DFT results

crystal; symmetry; case; theory; remark; result
monoclinic Ge3Se2Te; P21/m; (010) surface, 6.1 Å slab; DFT (PBEsol); -; ionisation energy 4.73 eV
tetragonal CaCoNiGe2; I-4m2; neutral interstitial Ge (Ge_i), 25-atom simulation cell, with respect to the elemental phases; DFT-LDA; doubtful: it includes the strain energy of another functional's geometry; E_f 2.24 eV
cubic Rb2OsF6; Fm-3m; -; r2SCAN meta-GGA; doubtful: the run may have ended in a false, metastable or unconverged electronic or spin state; spin polarization P close to the Fermi level -100 %
Co2IrNi3GeSi5; Pmm2; -; revTPSS; doubtful: it includes the strain energy of another functional's geometry; formation energy per atom -0.47 eV atom⁻¹
tetragonal Ti2C; I41/amd; substitutional O on the C site (O_C), 1 in every 8 substituted; DFT-LDA; -; density of electronic states g(E) within roughly 0.4 eV on either side of the Fermi level 0.636 states/eV per atom
monoclinic ordered Mg0.5Cd0.5Se0.75Te0.25; C2; substitutional Cl on the Se site (Cl_Se) (site 2 of 2), 1 in every 12 substituted; BEEF-vdW; doubtful: it includes the strain energy of another functional's geometry; energy of substitution 0.31 eV
monoclinic Pd3PtSi4; Pm; -; HISS; -; "density of electronic states g(E) within roughly 0.4 eV on either side of the Fermi level 0.196 states/eV per atom; mixing energy relative to PtSi and PdSi in the Pnma structure -4.759 meV per atom"
triclinic FeCo4Ni7; P-1; (001) surface, 6.0 Å slab; HSE06 hybrid DFT; -; vacuum work function 4.41 eV
orthorhombic CaMg5Cu2; Immm; (010) surface, 12.3 Å slab; DFT-LDA; doubtful; density of electronic states g(E) within roughly 0.2 eV on either side of the Fermi level 0.575 states/eV per atom
orthorhombic Y3ZnN; Pnma; -; HSE06 hybrid DFT; doubtful: the average over energy may be far from the value at the Fermi level itself, and can even change the other way; density of electronic states g(E) within roughly 0.4 eV on either side of the Fermi level 0.198 states/eV per atom
CaCu5-type YFe5; P6/mmm; -; r2SCAN meta-GGA; -; "density of electronic states g(E) within roughly 0.4 eV on either side of the Fermi level 0.754 states/eV per atom; spin polarization P close to the Fermi level -61.36 %; max. atomic spin moment m_s 2.779 μB"
monoclinic ordered CdSnP1.5Sb0.5; C2; substitutional Pb on the Sn site (Pb_Sn), 1 in every 8 substituted; DFT-LDA; -; calculated electronic gap between occupied and empty levels 0.072 eV
tetragonal ZrTa4C5; I4/mmm; neutral vacant Ta site (Va_Ta) (site 1 of 2), 50-atom host supercell; r2SCAN+SOC; -; density of electronic states g(E) within roughly 0.4 eV on either side of the Fermi level 0.256 states/eV per atom
Pd2SnSe3; P-3; neutral Se vacancy, 36-atom cell, from the pure elements; HSE06 hybrid DFT; doubtful: it includes the strain energy of another functional's geometry; E_f 0.95 eV
HfZrS2Se2; P21/m; sheet, 1 layer; PET-OMat-S+D3(BJ) (machine-learned potential); -; cleavage energy 0.40 J/m2
ScGeTe; -; (100) slab, ~10 Å thick, indexed on the ordered crystal's axes, outermost Te replaced by Se; SCAN+rVV10; -; calculated band gap 0.00 eV